Calculated properties

compound & space group & method & result \\
\hline
kieserite-type NiSeO$_{4}$·H$_{2}$O & - & r2SCAN+U with the gap of HSE06, with independent particles & thin-film extinction coefficient (k) at λ = 193 nm 0.33; n$_{film}$(193 nm) 2.31 \\
tetragonal ordered GaSb$_{0.75}$As$_{0.25}$ & I$\bar{4}$2m, no. 121 & r2SCAN+rVV10 with the gap of HSE06, with independent particles & thin-film extinction coefficient (k) at λ = 193 nm 2.67; n$_{film}$(193 nm) 1.09; thickness giving an optical density (OD) of 3 at a wavelength of 193 nm 41 nm \\
allochalcoselite (PbCu$_{6}$O$_{2}$(SeO$_{3}$)$_{2}$Cl$_{5}$) & - & r2SCAN+U with the gap of HSE06, with independent particles & thin-film extinction coefficient (k) at λ = 193 nm 0.55; n$_{film}$(193 nm) 2.24 \\
orthorhombic Nd$_{3}$AsSe$_{2}$ & Immm, no. 71 & r2SCAN+rVV10, with independent particles & thin-film extinction coefficient (k) at λ = 193 nm 2.02; n$_{film}$(193 nm) 2.08; thickness giving an optical density (OD) of 3 at a wavelength of 193 nm 52 nm \\
tetragonal In$_{4}$Te & I4/m, no. 87 & r2SCAN+rVV10, with independent particles & thin-film extinction coefficient (k) at λ = 193 nm 1.88; n$_{film}$(193 nm) 0.43 \\
orthorhombic MgAg$_{3}$Sn & Cmcm, no. 63 & r2SCAN, with independent particles & thin-film extinction coefficient (k) at λ = 193 nm 1.48; n$_{film}$(193 nm) 0.87; thickness giving an optical density (OD) of 3 at a wavelength of 193 nm 77 nm \\
monoclinic cobalt pyrovanadate (Co$_{2}$V$_{2}$O$_{7}$) & P2$_{1}$/c, no. 14 & r2SCAN with the gap of HSE06, with independent particles & thin-film extinction coefficient (k) at λ = 193 nm 1.20; n$_{film}$(193 nm) 2.44 \\
tetragonal ordered In$_{0.5}$Ga$_{0.5}$Bi & I$\bar{4}$2d, no. 122 & r2SCAN, with independent particles & thin-film extinction coefficient (k) at λ = 193 nm 1.97; n$_{film}$(193 nm) 0.74; thickness giving an optical density (OD) of 3 at a wavelength of 193 nm 58 nm \\
tetragonal GdPt$_{2}$In$_{7}$ & I4/mmm, no. 139 & r2SCAN, with independent particles & thin-film extinction coefficient (k) at λ = 193 nm 1.94; n$_{film}$(193 nm) 1.05; thickness giving an optical density (OD) of 3 at a wavelength of 193 nm 58 nm \\
tetragonal V$_{8}$N & P4$_{2}$/mnm, no. 136 & r2SCAN, with independent particles & thin-film extinction coefficient (k) at λ = 193 nm 2.39; n$_{film}$(193 nm) 1.05; thickness giving an optical density (OD) of 3 at a wavelength of 193 nm 47 nm \\
Tb5AgTl4 & P4/mmm & r2SCAN, with independent particles & thin-film extinction coefficient (k) at λ = 193 nm 2.00; n$_{film}$(193 nm) 0.91; thickness giving an optical density (OD) of 3 at a wavelength of 193 nm 57 nm \\
monoclinic Bi$_{5}$Ir$_{2}$O$_{12}$ & C2/m, no. 12 & r2SCAN, with independent particles & thin-film extinction coefficient (k) at λ = 193 nm 1.55; n$_{film}$(193 nm) 2.36 \\
tetragonal MnFe$_{5}$Al$_{6}$ & P4/mmm, no. 123 & r2SCAN, with independent particles & thin-film extinction coefficient (k) at λ = 193 nm 2.53; n$_{film}$(193 nm) 1.66; thickness giving an optical density (OD) of 3 at a wavelength of 193 nm 42 nm \\
alpha-Mg2V2O7 & P21/c & r2SCAN with the gap of HSE06, with independent particles & thin-film extinction coefficient (k) at λ = 193 nm 1.01; n$_{film}$(193 nm) 2.14 \\
rhombohedral SrThN$_{2}$ & R$\bar{3}$m, no. 166 & r2SCAN with the gap of HSE06, with independent particles & thin-film extinction coefficient (k) at λ = 193 nm 1.33; n$_{film}$(193 nm) 2.40 \\
rhombohedral Zr$_{3}$O & R$\bar{3}$c, no. 167 & r2SCAN, with independent particles & thin-film extinction coefficient (k) at λ = 193 nm 2.03; n$_{film}$(193 nm) 1.24; thickness giving an optical density (OD) of 3 at a wavelength of 193 nm 55 nm \\
hcp praseodymium & - & r2SCAN, with independent particles & thin-film extinction coefficient (k) at λ = 193 nm 1.34; n$_{film}$(193 nm) 0.76; thickness giving an optical density (OD) of 3 at a wavelength of 193 nm 86 nm \\
orthorhombic CsGdSiS$_{4}$ & P2$_{1}$2$_{1}$2$_{1}$, no. 19 & r2SCAN with the gap of HSE06, with independent particles & thin-film extinction coefficient (k) at λ = 193 nm 1.01; n$_{film}$(193 nm) 2.67 \\
hexagonal gadolinium indate & - & r2SCAN with the gap of HSE06, with independent particles & thin-film extinction coefficient (k) at λ = 193 nm 0.45; n$_{film}$(193 nm) 2.27 \\
hexagonal Au$_{2}$InGa$_{2}$ & P6$_{3}$/mmc, no. 194 & r2SCAN, with independent particles & thin-film extinction coefficient (k) at λ = 193 nm 1.62; n$_{film}$(193 nm) 0.94; thickness giving an optical density (OD) of 3 at a wavelength of 193 nm 70 nm \\
hexagonal YNi$_{4}$B & P6/mmm, no. 191 & r2SCAN, with independent particles & thin-film extinction coefficient (k) at λ = 193 nm 1.76; n$_{film}$(193 nm) 1.37 \\
monoclinic MoOs$_{2}$ & C2/m, no. 12 & r2SCAN, with independent particles & thin-film extinction coefficient (k) at λ = 193 nm 3.10; n$_{film}$(193 nm) 1.12; thickness giving an optical density (OD) of 3 at a wavelength of 193 nm 35 nm \\
FeB-type hafnium monosilicide & - & r2SCAN, with independent particles & thin-film extinction coefficient (k) at λ = 193 nm 2.53; n$_{film}$(193 nm) 2.05; thickness giving an optical density (OD) of 3 at a wavelength of 193 nm 41 nm \\
rock-salt SnSe & Fm-3m & r2SCAN+rVV10, with independent particles & thin-film extinction coefficient (k) at λ = 193 nm 1.47; n$_{film}$(193 nm) 0.96 \\